Simulation summary

formula	system	theory	remark	result
Ru(0001) (clean surface)	reaction C6H18NSi2* → CH2* + C5H16NSi2* at a full inhibitor layer of hexamethyldisilazane (bound by SiMe3(NHSiMe3) → Si2C6H18N* + ½ H2; 1.9 per nm²), 1.57 nm² cell	RPBE//r2SCAN+rVV10	r2SCAN+rVV10 missed its lab check on layers' densities and losses; the products may lie far above their lowest places	reaction energy (to the adsorbed products) -0.21 eV
bare TiN(100)	reaction [C6H5S]* + MoCl5 → Cl* + [C6H5S]MoCl4* at a full inhibitor layer of benzenethiol (bound by PhSH → C6H5S* + ½ H2; 2.8 per nm²), 1.78 nm² cell	rev-vdW-DF2//r2SCAN+rVV10	not checked against measurements	reaction energy (from the separated reactants to the separated products) 0.20 eV
(0001) face of AlN with NH$_2$ on three quarters of the surface aluminum atoms and NH$_3$ on the remainder, after MoO$_2$Br$_2$ converts one N-H* site to N-MoO$_2$Br* with loss of HBr	reaction MoO2Br* + H2 → MoHO2* + HBr, 1.00 nm² cell	HSE06-D3(BJ)//r2SCAN+rVV10	not checked against measurements; the polar slab has an unscreened field; the precursor's own reaction is doubtful	reaction energy (from the separated reactants to the separated products) 1.45 eV
amorphous HfO2 with 6.7 OH per nm²	reaction O-H* + CoCp2 → O-Co(C5H5)* + CpH (CoCp2 = bis(cyclopentadienyl)cobalt), 1.19 nm² cell	r2SCAN+rVV10	not checked against measurements; its electronic state is in doubt; one patch of a glass that a learned potential made	reaction energy (from the separated reactants to the separated products) 0.14 eV; desorption energy of the gaseous product 0.63 eV
wurtzite CoO(0001) with 5.7 bridging OH per nm² (a model of cobalt's native oxide)	reaction O-H* + HfCp(NMe2)3 → O-Hf(C5H5)(NMe2)2* + HNMe2 (HfCp(NMe2)3 = (cyclopentadienyl)tris(dimethylamido)hafnium), 1.40 nm² cell	HSE06-D3(BJ)//r2SCAN+rVV10	not checked against measurements	reaction energy (from the separated reactants to the adsorbed products) -3.02 eV; reaction energy (from the separated reactants to the separated products) -2.48 eV; desorption energy of the gaseous product 0.54 eV
amorphous Al2O3 with 7.2 OH per nm²	reaction O-H* + AsH3 → O-AsH2* + H2 (with that O pulled off the surface in the product's settled form, so that the unit has no bond to the surface), 1.11 nm² cell	r2SCAN+rVV10	not checked against measurements; a product has no bond to the surface, and might desorb; includes a surface proton's move; one patch of a glass that a learned potential made; the slab has a lower form	reaction energy (from the separated reactants to the adsorbed products) 0.42 eV; reaction energy (from the separated reactants to the separated products) 0.54 eV; reaction energy (from the separated reactants to the separated products, with the surface annealed) 0.22 eV; desorption energy of the gaseous product 0.12 eV
Cu(100) (clean surface)	reaction MoCl5 → MoCl5* (between the inhibitors) at a full inhibitor layer of butanethiol (bound by BuSH → C4H9S* + ½ H2; 5.9 per nm²), less one molecule per cell,, 1.01 nm² cell	r2SCAN+rVV10	not checked against measurements; the inhibitors move aside, over an unknown barrier; the reference layer relaxed to a lower form	reaction energy (from the separated reactants to the adsorbed products) -2.73 eV
W(110) (clean surface)	reaction C8H17S* → C8H17* + S* at a full inhibitor layer of 1-octanethiol (bound by OctSH → C8H17S* + ½ H2; 6.1 per nm²), 1.48 nm² cell	r2SCAN+rVV10	this method missed its lab check on layers' densities and losses; the products may lie far above their lowest places	reaction energy (to the adsorbed products) 0.29 eV